GGA-PBEsol run on ruthenium gold fluoride RuAuF6 (P-31c, No. 163) (remark: without LO-TO splitting) finished: maximum zone-center phonon frequency (no LO-TO splitting) = 611 1/cm
r²SCAN run on intermetallic CuFePb (P4/nmm, No. 129) finished: frequency of the lowest Γ-point optical mode (negative values denote imaginary frequencies) = 58.07 1/cm
PET-OMat-S (machine-learned potential) run on Zn3Pt2Ga4 (C2/m) finished: formation enthalpy = -0.3 eV per atom
r²SCAN+rVV10 run on chromium bismuth telluride CrBiTe2 (R-3m, No. 166) finished: magnetization M = 0.0 μB per atom